DFT results

r2SCAN molecular dynamics run on Si(100)-(2×1), with one H on each dimer atom, then modified (added HF: 1.7 per nm²), recoil ejection of H from the surface, kick along the outward normal to the H atom, which has 1 H-Si bond to the surface and is outermost, 1.18 nm² cell at 0 K, one trajectory after a recoil of 3.699 eV finished: net upward shift of the hydrogen atom 2.14 fs into the trajectory = 0.53 Å, net upward shift of the hydrogen atom 4.97 fs into the trajectory = 1.05 Å, net upward shift of the hydrogen atom 9.26 fs into the trajectory = 1.56 Å, net upward shift of the hydrogen atom 15.42 fs into the trajectory = 2.06 Å